Calculated properties

Task: estimate the transition-state theory on r2SCAN+rVV10 with PBEsol's prefactor result for an isolated Ni atom adsorbed at the B-type ledge of Pt(111) (triangular microfacet geometry) (remark: this method missed its lab check on barriers; the slab's magnetism may be an artefact).
Answer: rate per path of descending the step by a hop (25 °C) 92 s⁻¹, rate per path of descending the step by a hop (100 °C) 12000 s⁻¹, rate per path of descending the step by a hop (250 °C) 3.1e+06 s⁻¹ and rate per path of descending the step by a hop (400 °C) 6.8e+07 s⁻¹

Task: estimate the transition-state theory on r2SCAN+rVV10 result for Sb adatom at a close-packed Au(100) step (remark: this method missed its lab check on barriers).
Answer: rate per path of descending the step by a hop (25 °C) 5.9e-08 s⁻¹, rate per path of descending the step by a hop (100 °C) 0.00051 s⁻¹, rate per path of descending the step by a hop (250 °C) 16 s⁻¹ and rate per path of descending the step by a hop (400 °C) 4800 s⁻¹